Simulation summary

Ag₂IrZn₅ [C2/m, no. 12], Fe substituting for Ir, 1 out of 4 / HISS (remark: doubtful) / cell spin magnetic moment: 2.517 μB
Ga₃InP₃Sb [P3m1, no. 156], Zn substituting for Ga (next to 1 P and 3 Sb), 1 out of 12 / DFT (LDA) (remark: doubtful) / cell spin magnetic moment: 0.000 μB / largest local spin magnetic moment μ_spin: 0.000 μB
rock-salt CaO [Fm3̄m, no. 225], Br substituting for O, 1 out of 16 / WC (remark: doubtful: the moment doesn't fit the electron count, so bands are partly filled on this k-mesh) / cell spin magnetic moment: 0.737 μB / largest local spin magnetic moment μ_spin: 0.021 μB
In₂S₃ [P1̄, no. 2], P substituting for S (site 1 of 3), 1 out of 18 / PBEsol+D3 (remark: doubtful) / cell spin magnetic moment: 0.311 μB / largest local spin magnetic moment μ_spin: 0.108 μB
Cs2GeAs2 [Ibam], Ba substituting for Cs, 12.5% Ba / mBEEF / cell spin magnetic moment: 1 μB / largest local spin magnetic moment μ_spin: 0.084 μB
β-MgMoO₄, Pb substituting for Mo (site 1 of 2), 1 out of 4 / WC / cell spin magnetic moment: 2 μB / largest local spin magnetic moment μ_spin: 0.487 μB
LuAlNb2O8 [P1], neutral Nb vacancy (5-fold site), 36-atom cell / rVV10 / cell spin magnetic moment: 4.999 μB / largest local spin magnetic moment μ_spin: 1.121 μB
hexagonal BCdLiO₃, neutral Cd vacancy, 36-site supercell / PBEsol+D3 (remark: doubtful: the moment doesn't fit the electron count, so bands are partly filled on this k-mesh) / cell spin magnetic moment: 1.82 μB / largest local spin magnetic moment μ_spin: 0.495 μB
Pb₄SeSn₂Te₅ [P3m1, no. 156], In substituting for Sn (next to 3 Se and 3 Te), 1 out of 6 / r2SCAN+rVV10 (remark: doubtful: the moment doesn't fit the electron count, so bands are partly filled on this k-mesh) / cell spin magnetic moment: 0.778 μB / largest local spin magnetic moment μ_spin: 0.162 μB
CaNi4O8 [R-3m], P substituting for O (site 2 of 2), 12.5% P / PBEsol+U / cell spin magnetic moment: 1 μB
Mg3BN3 [P63/mmc], Ru substituting for Mg (4-fold site), 1 in 18 / vdW-DF2 / cell spin magnetic moment: 2 μB / largest local spin magnetic moment μ_spin: 1.393 μB
La₂O₇Sn₂ pyrochlore, Ta substituting for La, 1 out of 8 / vdW-DF-C09 (remark: doubtful: the moment doesn't fit the electron count, so bands are partly filled on this k-mesh) / cell spin magnetic moment: 1.669 μB / largest local spin magnetic moment μ_spin: 0.674 μB
B-V2O5 [C2/c], Cl substituting for O (site 1 of 3), 3.33% Cl / DFT (r2SCAN) (remark: doubtful: the cell isn't fully relaxed) / cell spin magnetic moment: 1 μB / largest local spin magnetic moment μ_spin: 0.566 μB
Cd₄SeTe₆Zn₃ [R3m, no. 160], Sb substituting for Te (site 3 of 6), 1 out of 18 / r2SCAN+rVV10 (remark: doubtful: the moment doesn't fit the electron count, so bands are partly filled on this k-mesh) / cell spin magnetic moment: 0.556 μB / largest local spin magnetic moment μ_spin: 0.109 μB
Cs₂F₆NaTl [Fm3̄m, no. 225], O substituting for F, dopant: O, 4.17% / DFT-PBEsol / cell spin magnetic moment: 1 μB / largest local spin magnetic moment μ_spin: 0.878 μB
CaNi₂O₈P₂ [R3̄, no. 148], neutral O vacancy (3-fold site), 52-site supercell / DFT-PBEsol / cell spin magnetic moment: 0.000 μB / largest local spin magnetic moment μ_spin: 1.568 μB